Calculated properties

When orthorhombic KAgF₃(100) surface (space group Pnma) (film 12.3 angstroms in thickness) is calculated with LDA, the vacuum work function is 6.63 eV. When a neutral Ag vacancy defect (site 1 of 3) in monoclinic Ag₅Al₃ (space group C2/m) (Ag-rich limit, 24-atom supercell) is calculated with GGA-PBEsol, the energy of formation is 0.68 eV. When a neutral In vacancy defect (site 3 of 5) in orthorhombic Ag₃In₅ (space group Pmm2) (In-rich limit, 32-atom supercell) is calculated with r²SCAN, the energy of formation is 0.36 eV. When tetragonal TaWMo₆ (space group P4/mmm) is calculated with HSE, the density of states within about 0.4 eV of the Fermi energy is 0.383 states/eV per atom. When monoclinic In₅P₄Sb(010) surface (space group Cm) (film 8.5 angstroms in thickness) is calculated with HSE, the E_vac − E_CBM is 3.66 eV. When a neutral W vacancy defect in orthorhombic TaWSe₄ (space group Pmma) (24-atom host supercell) is calculated with r²SCAN (remark: doubtful: the cells may differ in a second way, such as a distortion that only some of them made, so their differences needn't come from the stated change), the density of states within about 0.4 eV of the Fermi energy is 0.358 states/eV per atom. When cubic Cs₂NbI₆ (space group Fm3̄m) is calculated with PBEsol+DMFT, the largest local d moment surviving at long times in the paramagnet is 0.990 μB and the maximum short-time (τ = 0) d-shell moment is 1.748 μB. When hexagonal SrPd₂Ga₃ (space group P6/mmm) is calculated with SevenNet-0 (machine-learned potential), the bulk modulus B is 76 GPa. We ran r²SCAN on Ni substituting for Pd in LaPdAl11 (space group C2/m) (1 in 4) and found that its density of states within about 0.4 eV of the Fermi energy is 0.415 states/eV per atom. When a Ti dopant on a Sb site in orthorhombic Cu₃SbS₄ (space group Pmn2₁) (1 of 4 replaced) is calculated with GGA-PBEsol, the energy of substitution is -3.17 eV. We ran GGA-PBEsol on cubic TiSiO₄ (space group F4̄3m) and found that its elastic tensor component C44 is 34.18 GPa and its polycrystalline Poisson's ratio ν (Hill average) is 0.396. We ran r²SCAN on rhombohedral Co₂CuAl₂ (space group R3̄m) and found that its density of states within about 0.4 eV of the Fermi energy is 0.583 states/eV per atom, its spin polarization near the Fermi level is -39.68 % and its maximum local spin moment is 1.607 μB. When tetragonal LaZr₈ (space group I4/mmm) is calculated with TASK, the density of states within about 0.2 eV of the Fermi energy is 1.253 states/eV per atom. When a neutral Ti vacancy defect (site 1 of 2) in hexagonal Ti₆CuAl (space group P6̄m2) (24-atom host supercell) is calculated with LDA, the density of states within about 0.4 eV of the Fermi energy is 1.411 states/eV per atom. When rhombohedral CaPd₂NiGa₄ (space group R3̄m) is calculated with HSE, the density of states within about 0.2 eV of the Fermi energy is 0.285 states/eV per atom. When a Ba dopant on a Sr site (site 2 of 2) in trigonal Sr₃ScTa₂O₉ (space group P3̄m1) (1 of 6 replaced) is calculated with HSE, the energy of substitution is -0.06 eV.